Calculated properties

At the binary-encounter-Bethe (BEB) theory on G0W0 levels//ωB97X-D3(BJ) level, gaseous SiHF2I (name: difluoroiodosilane) (remark: not checked against measurements) shows a total electron-impact ionization cross section at 100 eV of 9.62 Å², a total electron-impact ionization cross section at 200 eV of 7.75 Å², a total electron-impact ionization cross section at 500 eV of 4.64 Å² and a total electron-impact ionization cross section at 1000 eV of 2.84 Å².
At the binary-encounter-Bethe (BEB) theory on G0W0 levels//ωB97X-D3(BJ) level, gaseous ZnFI (name: fluoroiodozinc) (remark: not checked against measurements) shows a total electron-impact ionization cross section at 100 eV of 8.72 Å², a total electron-impact ionization cross section at 200 eV of 7.27 Å², a total electron-impact ionization cross section at 500 eV of 4.64 Å² and a total electron-impact ionization cross section at 1000 eV of 2.96 Å².
At the binary-encounter-Bethe (BEB) theory on G0W0 levels//ωB97X-D3(BJ) level, gaseous TaF4(OSiMe3) (name: tetrafluoro(trimethylsiloxo)tantalum) (remark: not checked against measurements) shows a total electron-impact ionization cross section at 100 eV of 21.4 Å², a total electron-impact ionization cross section at 200 eV of 18.2 Å², a total electron-impact ionization cross section at 500 eV of 11.3 Å² and a total electron-impact ionization cross section at 1000 eV of 7.05 Å².
According to binary-encounter-Bethe (BEB) theory on G0W0 levels//ωB97X-D3(BJ), gaseous ReF6 (name: rhenium hexafluoride) (remark: not checked against measurements) has a total electron-impact ionization cross section at 100 eV of 11.0 Å², a total electron-impact ionization cross section at 200 eV of 10.3 Å², a total electron-impact ionization cross section at 500 eV of 6.92 Å² and a total electron-impact ionization cross section at 1000 eV of 4.44 Å².
According to binary-encounter-Bethe (BEB) theory on G0W0 levels//ωB97X-D3(BJ), gaseous SnBrI3 (name: bromotriiodotin) (remark: not checked against measurements) has a total electron-impact ionization cross section at 100 eV of 21.6 Å², a total electron-impact ionization cross section at 200 eV of 15.5 Å², a total electron-impact ionization cross section at 500 eV of 8.45 Å² and a total electron-impact ionization cross section at 1000 eV of 4.96 Å².
At the binary-encounter-Bethe (BEB) theory on G0W0 levels//ωB97X-D3(BJ) level, gaseous CuCl2 (name: copper dichloride) (remark: not checked against measurements) shows a total electron-impact ionization cross section at 100 eV of 9.37 Å², a total electron-impact ionization cross section at 200 eV of 7.92 Å², a total electron-impact ionization cross section at 500 eV of 5.05 Å² and a total electron-impact ionization cross section at 1000 eV of 3.21 Å².
According to binary-encounter-Bethe (BEB) theory on Hartree-Fock orbitals with an ωB97M-V threshold, gaseous LaCl3(py) (name: trichloro(pyridine)lanthanum) (remark: not checked against measurements) has a total electron-impact ionization cross section at 100 eV of 24.9 Å², a total electron-impact ionization cross section at 200 eV of 19.5 Å², a total electron-impact ionization cross section at 500 eV of 11.3 Å² and a total electron-impact ionization cross section at 1000 eV of 6.85 Å².
At the binary-encounter-Bethe (BEB) theory on G0W0 levels//ωB97X-D3(BJ) level, gaseous MoCl5(OSiMe3) (name: pentachloro(trimethylsiloxo)molybdenum) (remark: not checked against measurements) shows a total electron-impact ionization cross section at 100 eV of 35.5 Å², a total electron-impact ionization cross section at 200 eV of 27.6 Å², a total electron-impact ionization cross section at 500 eV of 15.9 Å² and a total electron-impact ionization cross section at 1000 eV of 9.56 Å².
According to binary-encounter-Bethe (BEB) theory on G0W0 levels//ωB97X-D3(BJ), gaseous WF2Cl4 (name: tetrachlorodifluorotungsten) (remark: not checked against measurements) has a total electron-impact ionization cross section at 100 eV of 19.3 Å², a total electron-impact ionization cross section at 200 eV of 15.6 Å², a total electron-impact ionization cross section at 500 eV of 9.31 Å² and a total electron-impact ionization cross section at 1000 eV of 5.68 Å².
According to binary-encounter-Bethe (BEB) theory on G0W0 levels//ωB97X-D3(BJ), gaseous B(CH2SiMe3)Cl2 (name: dichloro(trimethylsilylmethyl)borane) (remark: not checked against measurements) has a total electron-impact ionization cross section at 100 eV of 23.3 Å², a total electron-impact ionization cross section at 200 eV of 18.0 Å², a total electron-impact ionization cross section at 500 eV of 10.3 Å² and a total electron-impact ionization cross section at 1000 eV of 6.17 Å².
According to binary-encounter-Bethe (BEB) theory on G0W0 levels//ωB97X-D3(BJ), gaseous TaCl4(OSiMe3) (name: tetrachloro(trimethylsiloxo)tantalum) (remark: not checked against measurements) has a total electron-impact ionization cross section at 100 eV of 30.8 Å², a total electron-impact ionization cross section at 200 eV of 24.1 Å², a total electron-impact ionization cross section at 500 eV of 13.9 Å² and a total electron-impact ionization cross section at 1000 eV of 8.37 Å².
According to binary-encounter-Bethe (BEB) theory on G0W0 levels//ωB97X-D3(BJ), gaseous SbCl2(SH) (name: dichloro(sulfanyl)antimony) (remark: not checked against measurements) has a total electron-impact ionization cross section at 100 eV of 14.5 Å², a total electron-impact ionization cross section at 200 eV of 10.8 Å², a total electron-impact ionization cross section at 500 eV of 6.03 Å² and a total electron-impact ionization cross section at 1000 eV of 3.58 Å².
According to binary-encounter-Bethe (BEB) theory on G0W0 levels//ωB97X-D3(BJ), gaseous CaBr2 (name: calcium dibromide) (remark: not checked against measurements) has a total electron-impact ionization cross section at 100 eV of 11.4 Å², a total electron-impact ionization cross section at 200 eV of 8.18 Å², a total electron-impact ionization cross section at 500 eV of 4.45 Å² and a total electron-impact ionization cross section at 1000 eV of 2.62 Å².
At the binary-encounter-Bethe (BEB) theory on G0W0 levels//ωB97X-D3(BJ) level, gaseous NbCl5(C2H4) (name: pentachloro(ethylene)niobium) (remark: not checked against measurements) shows a total electron-impact ionization cross section at 100 eV of 26.2 Å², a total electron-impact ionization cross section at 200 eV of 20.3 Å², a total electron-impact ionization cross section at 500 eV of 11.6 Å² and a total electron-impact ionization cross section at 1000 eV of 6.99 Å².
At the binary-encounter-Bethe (BEB) theory on Hartree-Fock orbitals with an ωB97M-V threshold level, gaseous Sc(OAc)3 (name: tris(acetato)scandium) (remark: not checked against measurements) shows a total electron-impact ionization cross section at 100 eV of 23.0 Å², a total electron-impact ionization cross section at 200 eV of 19.6 Å², a total electron-impact ionization cross section at 500 eV of 12.2 Å² and a total electron-impact ionization cross section at 1000 eV of 7.54 Å².
At the binary-encounter-Bethe (BEB) theory on G0W0 levels//ωB97X-D3(BJ) level, gaseous B(vinyl)Cl2 (name: dichloro(vinyl)borane) (remark: not checked against measurements) shows a total electron-impact ionization cross section at 100 eV of 13.0 Å², a total electron-impact ionization cross section at 200 eV of 10.1 Å², a total electron-impact ionization cross section at 500 eV of 5.79 Å² and a total electron-impact ionization cross section at 1000 eV of 3.48 Å².